DFT results

r2SCAN run on orthorhombic Mn2MoB4 (Immm) finished: ρ_calc = 6.92 g/cm³, E_compound − E_competing phases = 12 meV per atom, E_coh = 5.71 eV per atom, N(EF) = 0.32 per eV per atom
r2SCAN+D4 run on monoclinic I2O5 (P2_1) finished: ρ_calc = 4.83 g/cm³ [measured: I2O5 (P21/c): density 4.98 g/cm³ (298 K)]
r2SCAN+U run on tetragonal ReCrO5 (P4/n) finished: ρ_calc = 6.05 g/cm³, E_compound − E_competing phases = 167 meV per atom
r2SCAN run on Na6CuPd2O6 (C2/m) finished: ρ_calc = 4.25 g/cm³, E_compound − E_competing phases = -2 meV per atom, E_coh = 3.61 eV per atom
r2SCAN run on ZrCu2Si2 (I4/mmm) finished: ρ_calc = 6.40 g/cm³, E_coh = 5.06 eV per atom, N(EF) = 0.20 per eV per atom
PBE run on calcite-type AlBO3 finished: ρ_calc = 3.49 g/cm³, E_coh = 6.49 eV per atom
r2SCAN+U run on monoclinic GdW2O8H (Pc) finished: ρ_calc = 7.12 g/cm³, E_compound − E_competing phases = 11 meV per atom
PBE run on CaPd8Al4 (I4/mmm) finished: ρ_calc = 7.95 g/cm³, E_compound − E_competing phases = 57 meV per atom, E_coh = 4.25 eV per atom, N(EF) = 0.33 per eV per atom